Calculations on layered RhLiO$_2$ [R$\bar{3}$m] (-0.8% uniaxial strain along [11-20]) with DFT (PBEsol) (remark: without LO-TO splitting) yield an ω$_{max}$(Γ) of 510 cm⁻¹.

With PET-MAD-S 1.6 (machine-learned potential), we obtain for hexagonal RuZr$_2$B [P6$_3$/mmc] a C$_{44}$ of 70.56 GPa, a Voigt-Reuss-Hill Poisson ratio ν$_{VRH}$ of 0.307, a longitudinal wave velocity of the polycrystalline aggregate of 5.478 km/s, a v$_t$ (polycrystal) of 2.890 km/s and an elastic-constant Debye temperature T$_D$ of 377.3 K.

With DFT (PBEsol), we obtain for NiCuAl2 [P4/mmm] a cell volume per atom of 12.2 Å³ per atom.

Calculations on hexagonal calcium selenide [P6$_3$/mmc] with PET-OMAD-S (machine-learned potential) yield a cell volume per atom of 31.0 Å³ per atom.